First-principles data

one added water molecule (whole or as two hydroxyls) in amorphous In-Zn oxide (In:Zn = 5:1) (charge 0, as two hydroxyls, with O bonded to Zn at 2.01 Å, Zn at 2.06 Å, In at 2.16 Å, and O bonded to In at 2.25 Å, In at 2.27 Å, In at 2.28 Å) was studied in r2SCAN (remark: a learned potential made the glass), where its highest harmonic wavenumber of the defect's atoms, with the host held equals 3461 cm-1 and its mean Bader charge of that O equals -1.31 e. O-site Cl in amorphous In-Ga mixed oxide ([In]:[Ga] = 1:5) (charge +1, as a chloride ion, with Cl bonded to Ga at 2.25 Å, Ga at 2.29 Å) was studied in r2SCAN (remark: a learned potential made the glass), where its highest harmonic wavenumber of the defect's atoms, with the host held equals 290 cm-1 and its Bader charge of that Cl equals -0.55 e. Within r2SCAN, low-density amorphous InGaZnO4 (5.24 g/cm³) with one O atom replaced by F (charge -1, as a fluoride ion, with two electrons trapped near it, with F bonded to In at 2.11 Å, In at 2.14 Å) (remark: a learned potential made the glass; in a larger cell the conduction band may take its electrons) is found to have a highest harmonic wavenumber of the defect's atoms, with the host held of 422 cm-1 and a Bader charge of that F of -0.82 e. F at an interstitial site in amorphous In-Zn oxide (In:Zn = 1:3 at. ratio) (fluoride-type F with nearest neighbors Zn and In at 2.02 and 2.19 Å, defect in the -1 state) was studied in r2SCAN (remark: a learned potential made the glass), where its highest harmonic wavenumber of the defect's atoms, with the host held equals 378 cm-1 and its Bader charge of that F equals -0.81 e. nitrogen substituting for oxygen in amorphous indium gallium zinc oxide (In:Ga:Zn = 1:2:1) (charge -1, as a nitride ion, with N bonded to Ga at 1.85 Å, Zn at 1.94 Å, In at 2.11 Å, Ga at 2.14 Å) was studied in r2SCAN (remark: a learned potential made the glass), where its highest harmonic wavenumber of the defect's atoms, with the host held equals 748 cm-1 and its Bader charge of that N equals -1.58 e. F at an interstitial site in amorphous In-Ga oxide (In:Ga = 3:1 at. ratio) (charge state -1, F⁻ ion bound to In (2.25 Å), In (2.36 Å) and In (2.37 Å)) was studied in r2SCAN (remark: a learned potential made the glass), where its highest harmonic wavenumber of the defect's atoms, with the host held equals 362 cm-1 and its Bader charge of that F equals -0.82 e. Within r2SCAN, fluorine substituting for oxygen in amorphous indium gallium zinc oxide (In:Ga:Zn = 4:1:1) (charge +1, as a fluoride ion, with F bonded to Ga at 2.15 Å, In at 2.18 Å, In at 2.35 Å, In at 2.58 Å) (remark: a learned potential made the glass) is found to have a highest harmonic wavenumber of the defect's atoms, with the host held of 356 cm-1 and a Bader charge of that F of -0.82 e. Within r2SCAN, an interstitial H2O (molecular or as 2 OH) in a-In-Ga-Zn-O with In:Ga:Zn = 2:3:1 (charge 0, as two hydroxyls, with O bonded to Ga at 1.85 Å, Ga at 2.09 Å, and O bonded to Ga at 1.91 Å, Zn at 2.09 Å) (remark: a learned potential made the glass) is found to have a highest harmonic wavenumber of the defect's atoms, with the host held of 3696 cm-1 and a mean Bader charge of that O of -1.28 e. F on O's site in amorphous In-Ga-Zn oxide (In:Ga:Zn = 2:2:1) (charge -1, as a fluoride ion, with two electrons trapped near it, with F bonded to In at 2.10 Å, In at 2.36 Å, Zn at 2.43 Å, In at 2.49 Å) was studied in r2SCAN (remark: a learned potential made the glass), where its highest harmonic wavenumber of the defect's atoms, with the host held equals 388 cm-1 and its Bader charge of that F equals -0.79 e. Within r2SCAN, chlorine substituting for oxygen in amorphous indium gallium zinc oxide (In:Ga:Zn = 3:2:1) (charge +1, as a chloride ion, with Cl bonded to Ga at 2.30 Å, Zn at 2.46 Å, In at 2.75 Å, In at 2.99 Å) (remark: a learned potential made the glass) is found to have a highest harmonic wavenumber of the defect's atoms, with the host held of 264 cm-1 and a Bader charge of that Cl of -0.64 e. O-site F in amorphous Ga-Zn mixed oxide ([Ga]:[Zn] = 1:5) (charge -1, as a fluoride ion, with two electrons trapped near it, with F bonded to Zn at 1.98 Å, Zn at 2.08 Å, Zn at 2.50 Å) was studied in r2SCAN (remark: a learned potential made the glass; the ion has left its site, so it's more like an interstitial near a neutral vacancy), where its highest harmonic wavenumber of the defect's atoms, with the host held equals 362 cm-1 and its Bader charge of that F equals -0.80 e. interstitial Cl in amorphous In-Ga oxide (In:Ga = 2:1) (charge -1, as a chloride ion, with Cl bonded to In at 2.61 Å, In at 2.61 Å, In at 2.89 Å) was studied in r2SCAN (remark: a learned potential made the glass), where its highest harmonic wavenumber of the defect's atoms, with the host held equals 263 cm-1 and its Bader charge of that Cl equals -0.68 e. Cl interstitial in amorphous Ga2O3 (charge -1, as a chloride ion, with Cl bonded to Ga at 2.30 Å, Ga at 2.56 Å) was studied in r2SCAN (remark: a learned potential made the glass), where its highest harmonic wavenumber of the defect's atoms, with the host held equals 310 cm-1 and its Bader charge of that Cl equals -0.66 e. nitrogen substituting for oxygen in amorphous indium gallium zinc oxide (In:Ga:Zn = 4:2:3) (charge -1, as a nitride ion, with N bonded to Ga at 1.82 Å, Zn at 1.89 Å, Zn at 1.93 Å, In at 2.15 Å) was studied in r2SCAN (remark: a learned potential made the glass), where its highest harmonic wavenumber of the defect's atoms, with the host held equals 786 cm-1 and its Bader charge of that N equals -1.56 e. amorphous indium gallium zinc oxide (In:Ga:Zn = 3:1:2 in atomic ratio) with interstitial fluorine (fluoride-type F with nearest neighbors Ga and In at 1.83 and 2.24 Å, defect in the -1 state) was studied in r2SCAN (remark: a learned potential made the glass), where its highest harmonic wavenumber of the defect's atoms, with the host held equals 511 cm-1 and its Bader charge of that F equals -0.79 e. Within r2SCAN, O-site N in amorphous In-Zn mixed oxide ([In]:[Zn] = 1:5) (charge -1, as a nitride ion, with N bonded to Zn at 1.90 Å, Zn at 1.95 Å, Zn at 1.96 Å, Zn at 1.96 Å) (remark: a learned potential made the glass; in a larger cell the conduction band may take its electrons) is found to have a highest harmonic wavenumber of the defect's atoms, with the host held of 645 cm-1 and a Bader charge of that N of -1.50 e.